Computed values

- GeS (Pmma): r2SCAN+rVV10 electrons per atom (filled shells, Ge 4s) 1.3, band centre from the Fermi level (filled shells, Ge 4s) -10.21 eV, electrons per atom (filled shells, Ge 4p) 2.4, electrons per atom (filled shells, S 3p) 4.5, band centre from the Fermi level (filled shells, S 3p) -3.72 eV
- C$_6$H$_{11}$NO (C2/c): r2SCAN+rVV10 electrons per atom (filled shells, N 2p) 3.8, band centre from the valence band top (filled shells, N 2p) -4.70 eV
- SrIrTeO6 (P312): r²SCAN electrons per atom (filled shells, O 2p) 5.0, band centre from the valence band top (filled shells, O 2p) -4.15 eV
- Cu$_2$KCs$_3$As$_2$ (Pm): r2SCAN+rVV10 electrons per atom (filled shells, Cs 5p) 5.9, band centre from the valence band top (filled shells, Cs 5p) -9.94 eV, electrons per atom (filled shells, K 3p) 6.0, band centre from the valence band top (filled shells, K 3p) -15.37 eV, electrons per atom (filled shells, Cu 3d) 9.8, band centre from the valence band top (filled shells, Cu 3d) -2.11 eV
- Au6GeBi2 (P-3m1): r²SCAN electrons per atom (filled shells, Au 5d) 9.7, band centre from the Fermi level (filled shells, Au 5d) -4.66 eV, electrons per atom (filled shells, Ge 4s) 1.7, band centre from the Fermi level (filled shells, Ge 4s) -8.72 eV, electrons per atom (filled shells, Ge 4p) 2.9, band centre from the Fermi level (filled shells, Ge 4p) -4.12 eV
- Sr2Rh3IrGe4 (P-4m2): r²SCAN electrons per atom (filled shells, Rh 4d) 8.4, band centre from the Fermi level (filled shells, Rh 4d) -3.00 eV, electrons per atom (filled shells, Ir 5d) 8.2, band centre from the Fermi level (filled shells, Ir 5d) -3.23 eV, electrons per atom (filled shells, Ge 4s) 1.5, band centre from the Fermi level (filled shells, Ge 4s) -9.22 eV
- CuCdGe2O6 (C2/c): r2SCAN+U electrons per atom (filled shells, Cu 3d) 9.2, band centre from the valence band top (filled shells, Cu 3d) -3.27 eV, electrons per atom (filled shells, Cd 4d) 9.9, band centre from the valence band top (filled shells, Cd 4d) -5.86 eV, electrons per atom (filled shells, Ge 4s) 0.5, band centre from the valence band top (filled shells, Ge 4s) -7.51 eV
- CuRh$_3$La$_2$Ge$_4$ (P-4m2): r²SCAN electrons per atom (filled shells, Cu 3d) 9.7, band centre from the Fermi level (filled shells, Cu 3d) -3.32 eV, electrons per atom (filled shells, Ge 4s) 1.4, band centre from the Fermi level (filled shells, Ge 4s) -8.99 eV, electrons per atom (filled shells, Ge 4p) 2.8, band centre from the Fermi level (filled shells, Ge 4p) -3.22 eV
- MgBiBa$_2$O$_6$ (Fm-3m): r²SCAN electrons per atom (filled shells, O 2p) 5.2, band centre from the Fermi level (filled shells, O 2p) -1.51 eV
- C8H9F8N4NiP (C2/c): r2SCAN+rVV10 electrons per atom (filled shells, N 2p) 3.2, band centre from the valence band top (filled shells, N 2p) -4.93 eV, electrons per atom (filled shells, H 1s) 0.6, band centre from the valence band top (filled shells, H 1s) -6.43 eV, electrons per atom (filled shells, F 2p) 5.6, band centre from the valence band top (filled shells, F 2p) -4.84 eV
- Bi$_5$Sn$_2$Ba$_4$ (P2/m): r2SCAN+rVV10 electrons per atom (filled shells, Ba 5p) 6.0, band centre from the Fermi level (filled shells, Ba 5p) -13.88 eV, electrons per atom (filled shells, Sn 5s) 1.6, band centre from the Fermi level (filled shells, Sn 5s) -7.12 eV, electrons per atom (filled shells, Sn 5p) 3.2, band centre from the Fermi level (filled shells, Sn 5p) -2.17 eV
- Y$_2$LaCaTe$_4$ (P2/m): r2SCAN+rVV10 electrons per atom (filled shells, La 5d) 2.3, electrons per atom (filled shells, La 4f) 0.2, band centre from the Fermi level (filled shells, La 4f) -2.07 eV, electrons per atom (filled shells, Y 4d) 2.2, electrons per atom (filled shells, Te 5s) 1.6, band centre from the Fermi level (filled shells, Te 5s) -12.67 eV
- SnPdCa$_2$ (Amm2): r²SCAN electrons per atom (filled shells, Pd 4d) 9.6, band centre from the Fermi level (filled shells, Pd 4d) -2.99 eV, electrons per atom (filled shells, Sn 5s) 1.7, band centre from the Fermi level (filled shells, Sn 5s) -7.36 eV, electrons per atom (filled shells, Sn 5p) 3.8, band centre from the Fermi level (filled shells, Sn 5p) -2.04 eV
- Al$_5$Ca$_4$Si$_6$ (Cmc2$_1$): r²SCAN electrons per atom (filled shells, Al 3p) 2.1, band centre from the Fermi level (filled shells, Al 3p) -4.82 eV, electrons per atom (filled shells, Si 3p) 3.5, band centre from the Fermi level (filled shells, Si 3p) -3.07 eV
- Ru$_4$HfSc$_3$ (R-3m): r²SCAN electrons per atom (filled shells, Sc 3d) 1.8, band centre from the Fermi level (filled shells, Sc 3d) -1.83 eV, electrons per atom (filled shells, Hf 5d) 2.9, band centre from the Fermi level (filled shells, Hf 5d) -2.31 eV, electrons per atom (filled shells, Ru 4d) 7.5, band centre from the Fermi level (filled shells, Ru 4d) -1.79 eV
- SrNiPdSn2 (I-4m2): r²SCAN electrons per atom (filled shells, Sn 5p) 3.1, band centre from the Fermi level (filled shells, Sn 5p) -2.73 eV